HfZrO4 [Pc], Au on Hf's site, net spin 0 μB at charge -1 and 1 μB at charge -2 / HSE (remark: such values missed their lab check) / relaxation energy in charge state -1, from the equilibrium geometry of charge state -2 1.26 eV / Huang–Rhys factor for lattice relaxation after the charge-state change -2 → -1, evaluated in charge state -1 23 / effective harmonic phonon energy of the q = -1 potential energy curve in the -1/-2 configuration coordinate diagram 49 meV / relaxation energy in charge state -2, from the equilibrium geometry of charge state -1 1.34 eV / Huang–Rhys factor for lattice relaxation after the charge-state change -1 → -2, evaluated in charge state -2 27 / effective harmonic phonon energy of the q = -2 potential energy curve in the -1/-2 configuration coordinate diagram 44 meV
cubic Y2O3, Sb-on-Y substitution, on the Y site with 6 O neighbours at a mean 2.28 Å, net spin 0 μB at charge 0 and 1 μB at charge -1, in a metastable form at charge -1 / HISS (remark: one charge is never the lowest (negative U); such values missed their lab check) / relaxation energy in charge state 0, from the equilibrium geometry of charge state -1 2.07 eV / Huang–Rhys factor for lattice relaxation after the charge-state change -1 → 0, evaluated in charge state 0 84 / effective harmonic phonon energy of the q = 0 potential energy curve in the 0/-1 configuration coordinate diagram 22 meV / effective harmonic phonon energy of the q = -1 potential energy curve in the 0/-1 configuration coordinate diagram 21 meV
theta-Al2O3, Si-on-Al substitution, on the Al site with 4 O neighbours at a mean 1.77 Å, net spin 0 μB at charge +1 and 1 μB at charge 0 / HSE (remark: one charge is never the lowest (negative U); such values missed their lab check) / relaxation energy in charge state +1, from the equilibrium geometry of charge state 0 2.64 eV / Huang–Rhys factor for lattice relaxation after the charge-state change 0 → +1, evaluated in charge state +1 42 / effective harmonic phonon energy of the q = +1 potential energy curve in the +1/0 configuration coordinate diagram 59 meV / effective harmonic phonon energy of the q = 0 potential energy curve in the +1/0 configuration coordinate diagram 62 meV / photoluminescence linewidth at 0 K for recombination of a valence-band hole with the defect in charge state 0 0.97 eV
α-quartz SiO2 [P3221, no. 154], pair made of a Sn-on-Si substitution and a P-on-Si substitution, net spin 0 μB at charge +1 and 1 μB at charge 0 / r²SCAN (remark: such values missed their lab check) / relaxation energy in charge state +1, from the equilibrium geometry of charge state 0 1.99 eV / relaxation energy in charge state 0, from the equilibrium geometry of charge state +1 1.65 eV
beta-Ga2O3 [C2/m, no. 12], Se-on-O substitution, on the O site with 4 Ga neighbours at a mean 2.01 Å, net spin 1 μB at charge +5 and 0 μB at charge +4 / HISS (remark: it has rearranged away from the named sites; one charge is never the lowest (negative U); an unsure charge correction; such values missed their lab check) / relaxation energy in charge state +5, from the equilibrium geometry of charge state +4 1.33 eV / Huang–Rhys factor for lattice relaxation after the charge-state change +4 → +5, evaluated in charge state +5 37 / effective harmonic phonon energy of the q = +5 potential energy curve in the +5/+4 configuration coordinate diagram 31 meV / relaxation energy in charge state +4, from the equilibrium geometry of charge state +5 1.58 eV / Huang–Rhys factor for lattice relaxation after the charge-state change +5 → +4, evaluated in charge state +4 41 / effective harmonic phonon energy of the q = +4 potential energy curve in the +5/+4 configuration coordinate diagram 34 meV
c-Si, pair made of substitutional Ga and substitutional Au, net spin 2 μB at charge 0 and 1 μB at charge -1 / DD-r²SCAN (remark: the spin is unsure; such values missed their lab check) / relaxation energy in charge state 0, from the equilibrium geometry of charge state -1 0.14 eV / Huang–Rhys factor for lattice relaxation after the charge-state change -1 → 0, evaluated in charge state 0 9.3 / effective harmonic phonon energy of the q = 0 potential energy curve in the 0/-1 configuration coordinate diagram 15 meV / relaxation energy in charge state -1, from the equilibrium geometry of charge state 0 0.14 eV / Huang–Rhys factor for lattice relaxation after the charge-state change 0 → -1, evaluated in charge state -1 9.3 / effective harmonic phonon energy of the q = -1 potential energy curve in the 0/-1 configuration coordinate diagram 15 meV
zinc-blende GaAs [F-43m], Bi on Ga's site, net spin 1 μB at charge +1 and 0 μB at charge 0 / HSE (remark: such values missed their lab check) / relaxation energy in charge state +1, from the equilibrium geometry of charge state 0 0.10 eV / Huang–Rhys factor for lattice relaxation after the charge-state change 0 → +1, evaluated in charge state +1 5.1 / effective harmonic phonon energy of the q = +1 potential energy curve in the +1/0 configuration coordinate diagram 19 meV / relaxation energy in charge state 0, from the equilibrium geometry of charge state +1 0.11 eV / Huang–Rhys factor for lattice relaxation after the charge-state change +1 → 0, evaluated in charge state 0 5.1 / effective harmonic phonon energy of the q = 0 potential energy curve in the +1/0 configuration coordinate diagram 19 meV
zinc-blende GaP [F-43m, no. 216], Sb-on-Ga substitution, net spin 0 μB at charge 0 and 1 μB at charge -1 / DD-r²SCAN (remark: from an extrapolated curve; such values missed their lab check) / relaxation energy in charge state -1, from the equilibrium geometry of charge state 0 0.33 eV / Huang–Rhys factor for lattice relaxation after the charge-state change 0 → -1, evaluated in charge state -1 33